First-principles data

With DFT-r2SCAN, we obtain for ZnSbP [I2_12_12_1] (constrained to the ZnAsP lattice) a nearest-neighbor distance averaged over all atoms of 2.406 Å and an avg. NN distance at the Sb site (4 neighbors) of 2.562 Å. Calculations on Ca2RhAl3 [R-3m] with DFT-r2SCAN yield an electronic DOS in a window of about ±0.2 eV centered on the Fermi energy of 0.463 states/eV per atom, an unscreened plasma energy averaged over polarisation directions of 4.484 eV, an in-plane Drude plasma frequency of 4.458 eV, an ωp ∥ c of 4.537 eV, a ρ0λ averaged over transport directions of 15.38 10⁻¹⁶ Ω m² and a (ρλ)_ab of 15.10 10⁻¹⁶ Ω m².